Relaxed structures from a DFT study of a Si dangling bond (backed by three O) near the interface of SiO2 on Si0.5Ge0.5(001) strained to Si

They can include metastable forms and reference structures, such as a clean host or a free molecule. Learned potentials proposed many of the starting structures, and made any amorphous part.

A reaction's end (Ge44H6O69Si89), relaxed in HSE06:
208
Lattice="10.8886 0 0 0 10.8886 0 0.5626 0.159 30.5215" pbc="T T T"
O 2.874 8.147 0.155
O 8.377 2.664 0.275
Si 4.406 4.151 0.635
Si 1.703 7.073 0.601
Si 3.942 9.308 0.643
Si 1.327 1.218 0.714
Si 7.285 1.535 0.775
Si 7.515 7.341 0.781
Si 9.151 9.1 0.756
Si 9.448 3.775 0.858
Si 2.814 5.393 1.882
Si 8.316 5.487 2.016
Ge 0.145 8.221 1.973
Ge 5.631 8.219 1.955
Si 2.808 10.856 2.018
Ge 5.719 2.791 2.055
Si 8.283 10.813 2.124
Ge 0.117 2.621 2.179
Ge 4.213 6.76 3.32
Ge 4.215 1.379 3.364
Si 1.544 4.075 3.399
Ge 9.718 6.785 3.44
Si 1.493 9.538 3.446
Si 7.02 4.151 3.482
Si 6.886 9.547 3.492
Ge 9.626 1.258 3.564
Si 2.892 2.759 4.795
Ge 5.559 5.427 4.841
Si 2.882 8.167 4.753
Si 8.31 8.188 4.8
Si 8.325 2.758 4.858
Ge 0.18 5.386 4.855
Ge 0.147 10.8 4.937
Ge 5.534 10.892 4.874
Ge 1.552 1.376 6.229
Si 4.195 4.077 6.243
Ge 1.575 6.807 6.221
Ge 6.979 6.819 6.228
Si 4.158 9.505 6.224
Ge 6.967 1.388 6.25
Si 9.667 4.061 6.259
Si 9.611 9.479 6.279
Si 2.874 5.415 7.648
Si 8.306 5.401 7.62
Ge 0.152 8.162 7.642
Ge 5.58 8.209 7.636
Si 2.843 10.847 7.63
Si 8.291 10.859 7.647
Ge 0.161 2.738 7.668
Ge 5.589 2.768 7.658
Ge 4.184 1.353 9.016
Ge 9.652 6.761 9.032
Si 1.513 9.523 9.046
Ge 9.635 1.345 9.068
Si 1.55 4.076 9.056
Si 6.989 4.091 9.059
Ge 4.206 6.805 9.063
Si 6.952 9.544 9.055
Si 2.89 2.741 10.444
Si 8.302 8.166 10.392
Ge 5.556 10.889 10.449
Si 8.306 2.752 10.472
Ge 5.608 5.414 10.47
Ge 11.037 5.38 10.454
Si 2.854 8.207 10.451
Ge 11.027 10.838 10.474
Ge 1.542 6.779 11.847
Si 9.597 9.477 11.813
Ge 1.565 1.353 11.85
Ge 6.915 1.401 11.877
Si 4.223 4.068 11.861
Si 9.662 4.065 11.88
Ge 7.009 6.814 11.866
Si 4.167 9.571 11.853
Si 2.915 5.409 13.248
Ge 10.958 8.118 13.209
Ge 5.583 8.244 13.192
Si 8.222 10.797 13.169
Ge 11.07 2.725 13.255
Si 8.342 5.413 13.28
Si 2.866 10.885 13.32
Ge 5.558 2.793 13.371
Ge 9.609 1.244 14.493
Si 1.594 4.073 14.639
Ge 4.269 6.848 14.62
Si 1.462 9.444 14.555
Si 7.019 4.148 14.734
Si 6.912 9.536 14.664
Ge 4.169 1.391 14.822
Ge 9.638 6.778 14.754
Si 8.373 2.655 15.946
Si 10.934 10.718 15.857
Si 2.805 8.165 15.963
Ge 11.132 5.382 16.071
Ge 5.82 5.711 16.115
Si 8.253 8.229 16.073
Si 3.014 2.993 16.209
Ge 5.617 10.881 16.172
O 1.072 0.871 16.59
Si 10.076 3.607 17.22
Si 4.231 4.596 17.345
Si 9.431 9.745 17.349
Si 7.32 1.165 17.406
Si 1.831 6.572 17.381
Si 3.982 9.594 17.359
Si 0.797 2.005 17.712
O 2.288 2.655 17.694
Ge 6.944 7.178 17.778
O 3.07 5.63 17.893
O 8.415 10.928 17.892
H 3.066 10.547 18.041
O 5.024 3.967 18.619
H 9.637 4.014 18.565
O 6.819 2.015 18.705
O 1.107 7.197 18.696
O 9.996 8.945 18.665
Si 5.34 8.553 18.898
O 11.212 1.237 19.052
Si 6.328 3.402 19.374
O 7.55 4.475 19.419
Si 10.642 7.666 19.429
O 9.602 6.413 19.471
Si 8.023 6.022 19.658
O 5.935 9.849 19.732
O 4.769 7.531 20.053
Si 10.934 1.254 20.638
O 5.853 3.103 20.871
O 11.06 8.154 20.91
O 9.347 1.196 21.01
O 0.683 2.618 21.185
O 7.76 6.317 21.245
Si 5.651 10.412 21.228
O 0.713 10.79 21.242
O 4.658 0.79 21.29
O 3.27 2.974 21.521
Si 4.726 2.344 21.736
Si 4.586 7.676 21.66
O 7.054 10.898 21.834
O 1.609 4.975 21.921
Si 10.945 9.448 21.87
O 3.065 7.271 22.014
Si 8.607 0.256 22.113
Si 1.798 3.356 22.077
O 4.949 9.207 22.061
O 9.365 9.717 22.116
O 5.554 6.694 22.488
Si 7.044 6.114 22.688
Si 2.347 6.083 22.838
O 6.997 4.558 23.149
O 5.229 2.528 23.264
O 0.788 9.167 23.27
O 8.747 0.944 23.558
O 1.54 2.83 23.577
O 3.485 5.256 23.634
O 1.352 6.707 23.937
O 7.755 6.956 23.874
Si 6.217 3.498 24.103
H 1.979 3.245 24.323
Si 0.683 8.081 24.454
O 10.045 7.767 24.79
O 7.223 2.559 24.943
Si 8.107 1.207 25.007
O 5.345 4.344 25.171
Si 3.935 5.115 25.166
Si 8.61 7.225 25.219
O 7.204 10.81 25.445
O 2.756 4.212 25.827
O 4.072 6.565 25.843
O 1.399 8.65 25.765
O 9.34 1.451 26.02
O 8.758 5.826 26.036
O 7.963 8.369 26.174
O 5.451 8.83 26.223
Si 6.893 9.558 26.433
H 2.852 10.62 26.396
O 0.788 2.674 26.677
Si 4.562 7.662 26.927
Si 2.165 9.445 26.941
Si 10.179 2.233 27.148
Si 2.059 3.559 27.128
O 9.393 3.615 27.493
Si 9.004 5.194 27.505
O 3.264 8.399 27.555
O 3.16 2.626 27.846
O 5.333 4.16 27.932
O 6.921 10.173 27.937
O 5.43 6.841 28.03
O 1.644 4.759 28.112
O 1.098 9.941 28.056
O 10.219 6.031 28.205
O 5.409 1.462 28.28
O 7.635 5.368 28.339
O 10.364 1.174 28.367
Si 4.604 2.836 28.533
Si 6.052 5.458 28.606
Si 6.177 0.234 29.015
Si 0.606 5.527 29.074
Si 11.033 10.757 29.074
O 9.928 9.744 29.701
O 1.434 6.71 29.799
O 5.116 10.221 29.844
H 7.782 7.26 29.874
O 7.266 0.911 29.989
O 4.437 3.155 30.112
O 10.917 4.479 30.144
O 5.78 5.39 30.208
H 2.498 2.266 30.251
O 0.97 0.331 30.377

A reaction's end (Ge44H6O69Si89), relaxed in HSE06:
208
Lattice="10.8886 0 0 0 10.8886 0 0.5626 0.159 30.5215" pbc="T T T"
O 2.865 8.146 0.081
O 8.352 2.67 0.278
Si 4.409 4.149 0.632
Si 1.697 7.068 0.611
Si 3.936 9.305 0.65
Si 1.31 1.205 0.674
Si 7.276 1.531 0.787
Si 9.425 3.786 0.843
Si 7.505 7.351 0.786
Si 9.13 9.12 0.766
Si 2.82 5.396 1.885
Si 8.3 5.491 2.015
Ge 0.135 8.232 1.966
Ge 5.619 8.216 1.966
Si 2.784 10.855 2.006
Ge 0.107 2.62 2.145
Ge 5.706 2.787 2.061
Si 8.274 10.822 2.148
Ge 4.204 6.762 3.333
Ge 4.197 1.374 3.359
Si 1.53 4.072 3.383
Ge 9.707 6.789 3.433
Si 1.481 9.54 3.446
Si 7.008 4.154 3.483
Si 6.869 9.553 3.5
Ge 9.626 1.274 3.564
Si 2.876 2.76 4.787
Ge 0.169 5.387 4.845
Ge 5.551 5.427 4.848
Si 2.869 8.171 4.757
Si 8.299 8.19 4.798
Si 8.317 2.766 4.858
Ge 0.138 10.808 4.936
Ge 5.515 10.896 4.878
Ge 1.544 1.381 6.23
Ge 6.956 1.393 6.246
Si 4.18 4.077 6.24
Ge 1.561 6.806 6.218
Ge 6.971 6.822 6.23
Si 4.144 9.508 6.228
Si 9.657 4.067 6.258
Si 9.6 9.484 6.275
Si 2.861 5.416 7.646
Si 8.297 5.406 7.621
Ge 0.14 8.166 7.638
Ge 5.57 8.212 7.636
Si 2.832 10.852 7.633
Si 8.279 10.864 7.644
Ge 0.151 2.742 7.666
Ge 5.577 2.772 7.656
Ge 4.174 1.358 9.016
Ge 9.641 6.767 9.032
Si 1.5 9.526 9.044
Ge 9.623 1.349 9.065
Si 1.539 4.08 9.056
Si 6.978 4.095 9.056
Ge 4.195 6.808 9.06
Si 6.941 9.55 9.054
Si 2.879 2.746 10.443
Si 2.843 8.211 10.448
Si 8.291 8.172 10.391
Ge 5.546 10.893 10.449
Si 8.294 2.756 10.469
Ge 5.597 5.418 10.468
Ge 11.026 5.385 10.453
Ge 11.015 10.842 10.472
Ge 1.553 1.357 11.848
Ge 1.531 6.784 11.846
Si 9.585 9.483 11.812
Ge 6.905 1.407 11.877
Si 4.212 4.073 11.86
Si 9.651 4.069 11.877
Ge 6.998 6.818 11.864
Si 4.156 9.575 11.85
Si 2.905 5.415 13.246
Ge 10.948 8.123 13.207
Ge 5.572 8.249 13.19
Si 8.211 10.803 13.168
Ge 11.058 2.73 13.252
Si 8.331 5.418 13.278
Si 2.855 10.889 13.317
Ge 5.547 2.798 13.37
Ge 9.598 1.25 14.493
Si 1.583 4.077 14.636
Ge 4.259 6.853 14.617
Si 1.451 9.45 14.553
Si 7.009 4.154 14.733
Si 6.9 9.542 14.661
Ge 4.159 1.395 14.819
Ge 9.627 6.783 14.752
Si 8.362 2.661 15.946
Si 10.924 10.724 15.856
Si 2.796 8.17 15.959
Ge 11.121 5.386 16.068
Ge 5.81 5.718 16.113
Si 8.242 8.235 16.069
Si 3.003 2.998 16.206
Ge 5.607 10.886 16.17
O 1.061 0.876 16.59
Si 10.067 3.612 17.218
Si 4.221 4.6 17.341
Si 9.419 9.751 17.346
Si 7.308 1.171 17.406
Si 1.821 6.577 17.375
Si 3.971 9.599 17.355
Si 0.788 2.01 17.713
O 2.279 2.662 17.69
Ge 6.934 7.185 17.775
O 3.059 5.634 17.887
O 8.404 10.933 17.888
H 3.054 10.554 18.035
O 5.012 3.97 18.614
H 9.629 4.02 18.564
O 6.807 2.02 18.705
O 1.097 7.204 18.688
O 9.985 8.949 18.659
Si 5.331 8.561 18.894
O 11.205 1.246 19.054
Si 6.317 3.409 19.372
O 7.54 4.482 19.408
Si 10.632 7.671 19.423
O 9.593 6.417 19.46
Si 8.015 6.027 19.653
O 5.927 9.858 19.725
O 4.763 7.538 20.048
Si 10.932 1.258 20.642
O 5.844 3.119 20.871
O 11.052 8.156 20.902
O 9.346 1.203 21.015
O 0.686 2.621 21.187
O 7.756 6.32 21.24
Si 5.646 10.42 21.223
O 0.708 10.79 21.238
O 4.659 0.802 21.285
O 3.269 2.98 21.546
Si 4.729 2.352 21.744
Si 4.579 7.684 21.655
O 7.052 10.899 21.827
O 1.606 4.978 21.939
Si 10.942 9.446 21.868
O 3.062 7.27 22.009
Si 8.604 0.256 22.113
Si 1.792 3.359 22.092
O 4.94 9.216 22.053
O 9.361 9.718 22.112
O 5.553 6.707 22.482
Si 7.042 6.128 22.686
Si 2.352 6.088 22.849
O 6.992 4.576 23.157
O 5.25 2.525 23.265
O 0.788 9.161 23.262
O 8.74 0.937 23.561
O 1.519 2.829 23.587
O 3.499 5.262 23.636
O 7.756 6.979 23.863
O 1.381 6.718 23.962
Si 6.226 3.505 24.109
H 1.968 3.227 24.337
Si 0.704 8.094 24.471
O 10.062 7.748 24.78
O 7.249 2.582 24.945
Si 8.112 1.218 25.011
O 5.34 4.331 25.182
Si 3.935 5.111 25.17
Si 8.614 7.251 25.206
O 7.183 10.843 25.461
O 2.746 4.221 25.829
O 1.412 8.694 25.77
O 4.093 6.557 25.858
O 9.358 1.441 26.017
O 8.708 5.864 26.05
O 7.985 8.414 26.146
O 5.464 8.815 26.224
Si 6.894 9.572 26.427
O 0.816 2.634 26.701
Si 2.003 9.966 26.66
Si 4.66 7.602 26.944
Si 10.182 2.245 27.142
Si 2.079 3.539 27.132
O 9.43 3.649 27.42
Si 9.044 5.217 27.49
O 3.387 8.248 27.733
O 3.21 2.631 27.826
O 5.43 4.117 27.946
O 0.895 10.023 27.913
O 6.929 10.155 27.946
O 5.603 6.787 27.982
O 1.669 4.72 28.144
O 10.28 6.056 28.145
O 5.428 1.441 28.298
O 10.274 1.261 28.429
O 7.737 5.319 28.43
Si 4.64 2.824 28.533
Si 6.149 5.409 28.625
H 3.413 8.297 28.701
Si 6.186 0.21 29.025
Si 10.952 10.801 29.045
Si 0.622 5.528 29.057
O 9.867 9.792 29.723
O 1.455 6.699 29.8
O 5.116 10.19 29.841
H 7.768 7.288 29.878
O 7.259 0.877 30.021
O 4.438 3.161 30.107
O 10.869 4.513 30.125
H 2.502 2.261 30.232
O 5.801 5.384 30.216
O 0.978 0.316 30.319
